Simulation summary

aqueous reaction H10N6Si4 (SMILES N1[SiH]2N[SiH]3N[SiH]1N[SiH](N2)N3) + H3PO4 → H13N6O4PSi4 (SMILES N[SiH]1N[SiH]2N[SiH](N1)N[SiH](OP(=O)(O)O)N2), non-ionized species at 1 mol·L⁻¹ in pure water, solvent not modeled explicitly | LC-ωPBE-D3(BJ)/SMD//B3LYP-D4 (remark: checked against only a few measurements) | change in Gibbs energy on reaction at 25 °C: -140.5 kJ/mol
aq. reaction producing H2O + GeF(OH)2(OSiH3) from H2O2 + GeF(OH)2(SiH3), non-ionized species at 1 mol·L⁻¹ in pure water, solvent not modeled explicitly | ωB97M-V/C-PCM//B3LYP-D4 (remark: checked against only a few measurements) | change in Gibbs energy on reaction at 25 °C: -433.4 kJ/mol
reaction producing YF(OH)2(H2O) plus Y(OH)3(H2O) from Y(OH)2(OYF(OH)(H2O))(H2O) and H2O in aqueous medium, non-ionized species at 1 mol·L⁻¹ in pure water, solvent not modeled explicitly | ωB97M-V/C-PCM//B3LYP-D4 (remark: checked against only a few measurements) | change in Gibbs energy on reaction at 25 °C: 49.2 kJ/mol
the aqueous reaction HCl + Ga(OH)2(PH2)(H2O) → PH3 + GaCl(OH)2(H2O), undissociated molecules at 1 mol/L in pure water, no explicit solvent | ωB97M-V/SMD//B3LYP-D4 (remark: checked against only a few measurements) | change in Gibbs energy on reaction at 25 °C: -83.5 kJ/mol | reaction electronic energy: -81.9 kJ/mol
aq. reaction producing SiF(CH3)2(OSiH3) + SiH3(OH) from Si(CH3)2(OSiH3)2 + HF, non-ionized species at 1 mol·L⁻¹ in pure water, solvent not modeled explicitly | r2SCAN-D4/SMD//B3LYP-D4 (remark: checked against only a few measurements; the continuum hydrates HF too weakly) | change in Gibbs energy on reaction at 25 °C: -35.9 kJ/mol
reaction producing YF2Cl(H2O) plus Y(OH)3(H2O) from Y(OH)2(OYF2(H2O))(H2O) and HCl in aqueous medium, non-ionized species at 1 mol·L⁻¹ in pure water, solvent not modeled explicitly | ωB97M-V/C-PCM//B3LYP-D4 (remark: checked against only a few measurements) | change in Gibbs energy on reaction at 25 °C: -23.8 kJ/mol
the aqueous reaction HCl + Zr(OH)3(NHZrF3) → ZrF3Cl + Zr(OH)3(NH2), undissociated molecules at 1 mol/L in pure water, no explicit solvent | LC-ωPBE-D3(BJ)/SMD//B3LYP-D4 (remark: checked against only a few measurements) | change in Gibbs energy on reaction at 25 °C: -78.0 kJ/mol
aq. reaction producing CH3COOH + GeH2(OH)(SiH3) from CH3C(O)OOH + SiH3(GeH3), non-ionized species at 1 mol·L⁻¹ in pure water, solvent not modeled explicitly | LC-ωPBE-D3(BJ)/SMD//B3LYP-D4 (remark: checked against only a few measurements) | change in Gibbs energy on reaction at 25 °C: -356.3 kJ/mol
reaction of Ti(OH)3(OTi(OH)3) with NH3 in water to yield Ti(OH)3(NH2) and Ti(OH)4, non-ionized species at 1 mol·L⁻¹ in pure water, solvent not modeled explicitly | r2SCAN-D4/SMD//B3LYP-D4 (remark: checked against only a few measurements) | change in Gibbs energy on reaction at 25 °C: 32.3 kJ/mol
aq. reaction producing NH3 + Si(ONH2)(NHSiH3)3 from NH2OH + Si(NH2)(NHSiH3)3, non-ionized species at 1 mol·L⁻¹ in pure water, solvent not modeled explicitly | LC-ωPBE-D3(BJ)/SMD//B3LYP-D4 (remark: checked against only a few measurements) | change in Gibbs energy on reaction at 25 °C: -35.3 kJ/mol
the aqueous reaction CH3C(O)OOH + SiF3(CH3) → CH3COOH + SiF3(OCH3), undissociated molecules at 1 mol/L in pure water, no explicit solvent | PBE0-D3(BJ)/SMD//B3LYP-D4 (remark: checked against only a few measurements) | change in Gibbs energy on reaction at 25 °C: -301.3 kJ/mol
aqueous-phase reaction between Si(CH3)3(OSiF3) and H3PO4 giving SiF3(OP(O)(OH)2) and Si(OH)(CH3)3, non-ionized species at 1 mol·L⁻¹ in pure water, solvent not modeled explicitly | r2SCAN-D4/SMD//B3LYP-D4 (remark: checked against only a few measurements) | change in Gibbs energy on reaction at 25 °C: 36.0 kJ/mol
the aqueous reaction H2O2 + SiH(SiH3)2(OSiH3) → H2O + SiH(SiH3)(OSiH3)2, undissociated molecules at 1 mol/L in pure water, no explicit solvent | PBE0-D3(BJ)/SMD//B3LYP-D4 (remark: checked against only a few measurements) | change in Gibbs energy on reaction at 25 °C: -501.1 kJ/mol
the aqueous reaction H2O + Si(OH)(GeH3)2(SiH3) → Si(OH)2(GeH3)2 + SiH4, undissociated molecules at 1 mol/L in pure water, no explicit solvent | LC-ωPBE-D3(BJ)/SMD//B3LYP-D4 (remark: checked against only a few measurements) | change in Gibbs energy on reaction at 25 °C: -87.5 kJ/mol
aq. reaction producing CH3COOH + Si(OH)(GeH3)(SiH3)(OSiH3) from CH3C(O)OOH + Si(OH)(GeH3)(SiH3)2, non-ionized species at 1 mol·L⁻¹ in pure water, solvent not modeled explicitly | ωB97M-V/SMD//B3LYP-D4 (remark: checked against only a few measurements) | change in Gibbs energy on reaction at 25 °C: -522.1 kJ/mol | reaction electronic energy: -528.4 kJ/mol
the aqueous reaction HCl + Si(OH)3(NH2) → NH3 + SiCl(OH)3, undissociated molecules at 1 mol/L in pure water, no explicit solvent | r2SCAN-D4/SMD//B3LYP-D4 (remark: checked against only a few measurements) | change in Gibbs energy on reaction at 25 °C: -37.9 kJ/mol